Crystal & Space group & System & Theory & Remark & Result \\
\hline
C & Fd$\bar{3}$m & beryllium–beryllium complex ($\mathrm{Be_{C}}$–$\mathrm{Be_{C}}$), charge +1, spin 1/2, about Cs symmetry, nucleus: C with 3 C at 1.50 to 1.57 Å and 1 Be at 1.60 Å, 4.06 Å from the atom with the most spin & r2SCAN on HSE06 geometries & in a test radical the isotropic part was over 25% off the all-electron value & ¹³C isotropic hyperfine parameter a$_{iso}$ 26.7 MHz; ¹³C anisotropic hyperfine parameter b (A∥ = a + 2b) 10.3 MHz \\
4H-SiC & P63mc & Al on Si's site next to Mg on Si's site, 4H polytype, charge -1, spin 1, on the hexagonal site of Si and the quasi-cubic site of Si, about Cs symmetry, nucleus: C with 3 Si at 1.82 to 1.84 Å and 1 Mg at 2.08 Å, 3.4 Å from the atom with the most spin, mean of 2 alike & DD-PBE0 on HSE06 geometries & - & ¹³C isotropic hyperfine parameter a$_{iso}$ 5.83 MHz; ¹³C anisotropic hyperfine parameter b (A∥ = a + 2b) 5.45 MHz; spin-up minus spin-down electron count in the atom's Voronoi cell 0.117 electrons \\